* (0001) face of hexagonal La₂O₃, initially bare, after each of 5.8 O per nm² is replaced by 2 Cl, simulation cell with a 1.20 nm² cross-section parallel to the surface: r2SCAN+rVV10 (remark: a rebuilt layer, which a real surface needn't reach; from a provisional projection) mean Cl-La ICOHP (added Cl bonded to 4 La, with at least one of those over 0.6 Å above it) -1.74 eV, mean Cl-La bond order ICOBI (added Cl bonded to 4 La, with at least one of those over 0.6 Å above it) 0.26